DFT results

[r²SCAN] Sr2MnO3 [Immm, No. 71]: net magnetic moment μ = 0.58 Bohr magnetons per atom
[HSE06] Mn2As [P4/nmm, No. 129]: net magnetic moment μ = 2.94 Bohr magnetons per atom
[PBEsol] Co2CuAl [Fmmm, No. 69] (remark: doubtful: it relaxed to a cell whose proportions differ from the given one's by over 8%): net magnetic moment μ = 0.50 Bohr magnetons per atom
[PBEsol] vacancy-ordered double perovskite Cs2RuBr6: net magnetic moment μ = 0.22 Bohr magnetons per atom